Calculated properties

formula; space group; method; minimum distance from C to its nearest neighbors [Å]; longest C bond length in the first coordination shell [Å]
CBr₃F₃Ge; C2/m, No. 12; HSE06+D3; 1.341; 1.347
C₂H₂N₆O₄; P2₁/c, No. 14; r²SCAN+D3(BJ); 1.085; 1.443